Computed values

Formula, Space group, Theory, Remark, Calculated direct gap Eg^dir [eV]
NiNd2BaO5, Immm, HSE06, 4f levels left out, 3.74